Q: What does LAK on r2SCAN geometries give for an O atom (neighbours In at 2.13 Å (which has 4 O), In at 2.14 Å (5 O), In at 2.19 Å (6 O), In at 2.23 Å (6 O); 3.53 Å from the defect) at an O vacancy holding one H (charge 0; as H on metal; the missing O was bonded to 2 In and 1 Zn; nearest metals In at 2.1 Å, In at 2.2 Å, Zn at 2.8 Å, In at 3.5 Å and Zn at 3.7 Å) in amorphous InZnO_x (In/Zn = 2/1) (remark: a learned potential made the glass; it may ionize in a larger cell; this form is never the stable one in HSE06)?
A: The l = 0 component of the spin population in the atom's PAW augmentation sphere is 0.006 electrons and the p-projected spin density integrated over the atomic PAW sphere is 0.057 electrons.

Task: estimate the r2SCAN+rVV10 result for Pca2₁ ZrO2 ((101) film at +1% biaxial strain, uniform polarization reversal through the tetragonal structure) (remark: not checked against measurements).
Answer: energy barrier to polarisation reversal, ΔEb 37.0 meV per formula unit, ½ΔP on switching, c-axis component 51.0 μC/cm2 and Ps along the film normal 36.3 μC/cm2

Task: estimate the r2SCAN on r2SCAN+rVV10 geometries result for an O atom (bonded to H and C; donating an H bond to O) of intact adsorbed acetylacetone (enol) on clean Pd(111) surface (coverage 0.95 per nm²).
Answer: O Bader charge (ground state) -1.21 e, O Bader charge (core-hole state, incl. hole charge) -0.78 e and Bader electrons gained by the adsorbate upon core-hole creation (overestimates the charge transfer) 0.67

Q: What does GGA-PBEsol give for the band of the Hf-O stretch of OH bonded to Hf (one mode per cell) at the reacting site before the step O-H* + TiCl4 → O-TiCl3* + HCl on hydroxylated (-111) surface of monoclinic HfO2 with 2.3 terminal OH/nm² and 2.3 bridging OH/nm² (1.3 nm² cell) (remark: not checked against measurements; less sure, as it couples to atoms that were held)?
A: The infrared intensity I⊥ (per cell, field perpendicular to the surface plane) is 23 km/mol.